DFT results

Crystal	Symmetry	experiment	Method	Remark	Result
MgHgO2	R-3m	-	a calculation of effective masses (r2SCAN on HSE06's structure, without spin-orbit coupling)	-	mh* along the lightest direction 1.41 m_e; highest hole effective mass in any crystal direction 2.83 m_e; VB1–VB2 splitting at the VBM 0.00 eV; minimum energy separation to the next conduction band for states near the CBM 2.78 eV; minimum splitting between the top two valence bands near the VBM 0.00 eV
SiOSe	P2_1/c	-	r2SCAN+rVV10	-	highest Γ-point phonon frequency without LO–TO splitting 1118 cm^-1; dominant Raman peak position (120–400 cm⁻¹ window) 242 cm^-1; Raman scattering efficiency of the strongest peak in the 120–400 cm⁻¹ range 351.8 10⁻⁹ per cm and steradian; Raman efficiency summed over all non-longitudinal modes between 120 and 400 cm⁻¹ 699.0 10⁻⁹ per cm and steradian; peak area of the strongest Raman mode in the 120–400 cm⁻¹ region normalized to the area of the entire spectrum 33 %
PtSiS	P2_13	-	r2SCAN, of the electrons alone	-	refractive index 3.776; birefringence δ 0.000
BaSrPt2P2	P-3m1	-	r2SCAN+rVV10	-	average volume per atom 23 Å³ per atom
Nb5N7	C2/m	-	DFT-r2SCAN	-	solar absorptivity of a planar surface 48 %; visible light transmission (VLT) at 200 nm film thickness 0.0 %
Zr3Ru3SiP2	P-62m	-	DFT-PBEsol	-	E_form -1.2 eV per atom
SnGeSe2	Pmc21	-	r2SCAN+rVV10	-	DOS effective mass of electrons mde 0.60 m_e; lightest principal electron mass 0.26 m_e; heaviest principal electron mass 0.63 m_e; vertical energy gap from the conduction band edge to the next band up 0.54 eV; hole density-of-states effective mass 1.34 m_e; mh* along the lightest direction 0.45 m_e
Li10MgSn6F36	P312	-	r2SCAN+rVV10	-	frequency of the lowest Γ-point optical mode 27 cm^-1; max. Gamma-point phonon frequency (incl. LO/TO splitting) 630 cm^-1
RuSbAs	Pmn2_1	RuSbAs (loellingite, Pnnm): density = 8.45 g/cm³ (298 K)	DFT-r2SCAN	-	theoretical density 8.61 g/cc; E_hull (compound itself excluded from the hull) 23 meV/atom; cohesive energy (E_coh) 4.25 eV per atom
HfWC2	R-3m	-	DFT-r2SCAN	-	theoretical density 14.25 g/cc; E_hull (compound itself excluded from the hull) 129 meV/atom; cohesive energy (E_coh) 7.89 eV per atom; D(EF) 0.26 per eV per atom
Ba(N3)Cl	P21/m	-	DFT-r2SCAN	-	electronic contribution to the dielectric constant 3.13
KNb(BO3)2	R-3	-	DFT-r2SCAN	-	electronic contribution to the dielectric constant 3.48
BiI2Br	Immm	-	r2SCAN+D4	-	average volume per atom 41 Å³ per atom
RbHg2TaF8	P-31c	-	DFT-HSE06	-	computed band gap 5.9 eV
K2Zr(PO4)2	P-3	-	r2SCAN, of the electrons alone, at long wavelengths	-	refractive index 1.596; birefringence δ 0.059
K3Cu3Bi2	R-3m	-	r2SCAN+rVV10	-	DOS effective mass of electrons mde 0.54 m_e; lightest principal electron mass 0.25 m_e; heaviest principal electron mass 2.15 m_e; vertical energy gap from the conduction band edge to the next band up 0.87 eV; hole density-of-states effective mass 5.87 m_e; mh* along the lightest direction 0.45 m_e
LiNbWO6	P-42_1m	-	r2SCAN+D4	-	theoretical density 6.25 g/cc; E_hull (compound itself excluded from the hull) 0 meV/atom
Na2BaWO5	Imm2	-	DFT-r2SCAN	-	magnetic moment per atom 0.0 Bohr magnetons per atom
ZnC2	P-6m2	-	r2SCAN+rVV10	-	photon-energy span of the hyperbolic band 1.17 eV; CIELAB chroma C*ab 19; CIELAB lightness 61; colour coordinate a* 3; CIE b* -18; minimum principal-axis plasma energy ħω_p,min 0.05 eV
HfTi2Ru3	P4/mmm	-	DFT-r2SCAN	-	E_form -0.8 eV per atom
AuScSe2	R-3m	-	r2SCAN+rVV10	without LO-TO splitting	top zone-centre optical mode 298 cm^-1
Fe2InO4	C2/m	-	DFT-r2SCAN	-	average volume per atom 12 Å³ per atom
In2ZrCl6	Fm-3m	-	rev-vdW-DF2	-	theoretical density 3.58 g/cc; E_hull (compound itself excluded from the hull) -52 meV/atom
LiPtAs	F-43m	-	DFT-r2SCAN	-	magnetic moment per atom 0.0 Bohr magnetons per atom